Formula, Symmetry, Functional, Mean atomic volume [A^3/atom]
Zn2Ni, "P-3m1, trigonal", DFT (r2SCAN), 12.6